Simulation summary

## In$_{2}$TeS (R$\bar{3}$m)
r²SCAN, for the best-conducting or the mean polarisation results
lowest plasmon energy (best-conducting or mean polarization): 1.71 eV

## ZrPCl (Pmmn)
DFT (r2SCAN) results
magnetic moment per atom: 0.00 Bohr magnetons per atom

## CsH$_{2}$F$_{3}$ (C2)
DFT (r2SCAN) results
ρ: 3.17 g/cm^3
E$_{hull}$ (compound itself excluded from the hull): 18 meV per atom
energy of cohesion: 3.52 eV atom⁻¹

## melilite Sr$_{2}$FeSi$_{2}$O$_{7}$
DFT (r2SCAN) results
magnetic moment per atom: 0.00 Bohr magnetons per atom

## ZnCo$_{2}$O$_{4}$ (zinc cobaltite) (Fd$\bar{3}$m)
r²SCAN+U results
harmonic volumetric heat capacity at 298 K (r2SCAN+U): 3.00 MJ/(m³·K)

## Mg$_{2}$HfTl (P4/mmm)
linear response in PBEsol results
dimensionless e-ph coupling constant: 0.22

## rock-salt BaS (Fm-3m)
r²SCAN+rVV10 with independent particles and HSE06's gap, at 589 nm results
optical birefringence at λ = 589 nm (provided ħω is below the direct bandgap): 0.000
index of refraction at λ = 589 nm (if hν is below the direct bandgap): 2.19

## YInS$_{2}$ (R$\bar{3}$m)
r²SCAN+rVV10 results
ρ: 4.39 g/cm^3
E$_{hull}$ (compound itself excluded from the hull): 65 meV per atom
energy of cohesion: 4.91 eV atom⁻¹